Simulation summary

Within r2SCAN, an O atom (bonded to 1 Ga and 2 Zn; 2.83 Å from the defect) at an O vacancy holding one H (charge +1; as H on metal; the missing O was bonded to 1 Ga and 2 Zn; nearest metals Zn at 2.1 Å, Ga at 2.2 Å, Zn at 2.5 Å, Zn at 3.3 Å and Ga at 3.8 Å) in amorphous InGaZnO4 of low density (5.53 g/cm³) (remark: not checked against measurements; a learned potential made the glass; includes a lasting rearrangement of the glass; without the cell's charged background, about 0.2 eV higher per unit of positive charge; with the core hole its sign may differ) is found to have an O 1s XPS binding energy shift (initial-state approximation) referenced to the mean of all O sites in the defect-free film of -0.45 eV and an initial-state oxygen 1s core-electron binding energy minus that of the same atom without the defect of 0.15 eV.